CoGeS4 (space group R-3m)
functional: r2SCAN+rVV10
V/N: 17 Å3/atom